Computed values

We ran PBEsol on a rhombohedral FrKI2(11-20) slab (R-3m, rhombohedral) (13.0 Å thick film) and found that its CBM depth below vacuum is 1.90 eV.
We ran HSE06 on a monoclinic ordered In0.5Al0.5S(100) slab (C2, monoclinic) (5.0 Å thick film) and found that its CBM depth below vacuum is 2.59 eV.
We ran LDA on a monoclinic MoInO4(001) slab (P2_1/c, monoclinic) (7.3 Å thick film) and found that its CBM depth below vacuum is 5.01 eV.
When a 2D sheet of CdI2-type CoBr2 (2 layers thick) is calculated with r2SCAN, the CBM depth below vacuum is 5.14 eV.
We ran HSE06 on the (001) surface of LiPoO2Br (P21/m) (14.4 Å film) and found that its CBM depth below vacuum is 3.67 eV.
We ran HSEsol on a film with its surfaces parallel to the (11-20) planes of HgZn2S3 (thickness t ≈ 8 Å (ordered-cell indices), Se substitution at the outermost S sites) and found that its CBM depth below vacuum is 3.86 eV.
When the (110) surface of La3NOS2 (C2/m) (7.8 Å film) is calculated with vdW-DF, the CBM depth below vacuum is 1.56 eV.
When a monoclinic TaIrO4(100) slab (C2/m, monoclinic) (11.9 Å thick film) is calculated with r2SCAN+D3(BJ)-ATM, the CBM depth below vacuum is 5.36 eV.
We ran r2SCAN+D3(BJ) on a 2D sheet of monoclinic Sb6SSe3Te5 (Cm, monoclinic) (2 layers thick) (remark: doubtful) and found that its CBM depth below vacuum is 4.41 eV.
We ran MGGAC on a tetragonal SrScSb(100) slab (P4/nmm, tetragonal) (11.3 Å thick film) and found that its CBM depth below vacuum is 3.46 eV.
When a 2D sheet of monoclinic Hf2ZrSe6 (C2/m, monoclinic) (2 layers thick) is calculated with HSE06@PBE, the CBM depth below vacuum is 4.67 eV.
We ran r2SCAN on a sheet of ZrReS4 (C2/m) (2 layers) and found that its CBM depth below vacuum is 5.89 eV.
We ran r2SCAN on the (010) surface of CsClF2 (C2/m) (12.1 Å film) and found that its CBM depth below vacuum is 2.59 eV.
When a tetragonal Zr2TiO6(100) slab (P4_2/mnm, tetragonal) (7.1 Å thick film) is calculated with PBEsol, the CBM depth below vacuum is 4.77 eV.
When a film with its surfaces parallel to the (010) planes of SiS2 (thickness ≈ 12 Å, Te substituted for the outermost S) is calculated with WC, the CBM depth below vacuum is 3.93 eV.
When a sheet of MgVI4 (P2/m) (1 layer) is calculated with HISS, the CBM depth below vacuum is 2.64 eV.
When a monoclinic CsAuSe2S(001) slab (C2/c, monoclinic) (7.0 Å thick film) is calculated with MS0, the CBM depth below vacuum is 2.90 eV.
We ran WC on the (100) surface of Na3H2I (Immm) (8.6 Å film) and found that its CBM depth below vacuum is 1.14 eV.
When a monoclinic ordered Cd0.4Zn0.6S0.2Se0.8(100) slab (C2, monoclinic) (18.2 Å thick film) is calculated with r2SCAN, the CBM depth below vacuum is 4.51 eV.
We ran PBEsol on a hexagonal BaZnSi(11-20) slab (P6_3/mmc, hexagonal) (4.3 Å thick film) and found that its CBM depth below vacuum is 2.43 eV.
We ran HSE06 on a film with its surfaces parallel to the (100) planes of Ba2MgF6 (thickness t ≈ 8 Å (ordered-cell indices), Cl substitution at the outermost F sites) and found that its CBM depth below vacuum is 1.68 eV.
We ran PBEsol on a monoclinic CdGePAs(010) slab (Cc, monoclinic) (16.5 Å thick film) and found that its CBM depth below vacuum is 4.46 eV.
We ran HSE06 on a hexagonal SrCuAs(11-20) slab (P-6m2, hexagonal) (6.2 Å thick film) (remark: doubtful: this k-mesh is coarse for a metal) and found that its CBM depth below vacuum is 3.21 eV.
When the (110) surface of ZnO2 (Pa-3) (8.6 Å film) is calculated with HSE06, the CBM depth below vacuum is 3.24 eV.
When a cubic Cs2InCrI6(110) slab (Fm-3m, cubic) (16.6 Å thick film) is calculated with HSE06 (remark: not the ground state), the CBM depth below vacuum is 4.77 eV.
When a monoclinic In2AlBSb4(010) slab (Cm, monoclinic) (8.6 Å thick film) is calculated with PBEsol, the CBM depth below vacuum is 4.17 eV.
We ran SCAN+rVV10 on the (100) surface of IrAsTe (P21/c) (12.4 Å film) and found that its CBM depth below vacuum is 4.40 eV.
We ran PBEsol on a rhombohedral InSbTe2(11-20) slab (R3m, rhombohedral) (8.6 Å thick film) and found that its CBM depth below vacuum is 3.97 eV.
When a rhombohedral NaYTl2Cl6(11-20) slab (R-3, rhombohedral) (11.3 Å thick film) is calculated with r2SCAN, the CBM depth below vacuum is 3.01 eV.
We ran WC on a tetragonal Na3GaI4(100) slab (I4/mmm, tetragonal) (16.0 Å thick film) and found that its CBM depth below vacuum is 2.43 eV.
We ran r2SCAN on a trigonal ZrGe2O6(10-11) slab (P-31m, trigonal) (12.4 Å thick film) and found that its CBM depth below vacuum is 3.63 eV.
We ran HSE06+D3(BJ) on a 2D sheet of trigonal InSbSSe2 (P3m1, trigonal) (2 layers thick) (remark: doubtful) and found that its CBM depth below vacuum is 4.27 eV.